Formula & Space group & Method & Remark & Debye sound velocity [km s⁻¹] & Maximum sound velocity over all directions [km s⁻¹] & min. single-crystal sound speed (all directions) [km s⁻¹] & Polycrystalline specific acoustic impedance ρv_L [MRayl] & Cahill–Watson–Pohl κ$_L$,min at T = 300 K [W m-1 K-1] \\
\hline
Sr2Y5As4 & P-3m1 & GGA-PBEsol & metallic, and in good metals electrons carry most of the heat & 1.99 & 4.23 & 1.16 & 16.9 & 0.41 \\
NaTa(BO$_3$)$_2$ & R$\bar{3}$ & r²SCAN & - & 2.96 & 6.79 & 1.84 & 24.7 & 1.10 \\
scheelite-type CaZnF$_4$ & - & r²SCAN & - & 2.30 & 5.92 & 0.77 & 20.1 & 0.85 \\
ZnBeB$_2$O$_5$ & P2$_1$/c & r²SCAN & - & 4.43 & 9.22 & 2.80 & 23.3 & 1.43 \\
Si$_3$P$_2$ & C2/m & r²SCAN & - & 3.21 & 8.61 & 1.90 & 12.7 & 0.79 \\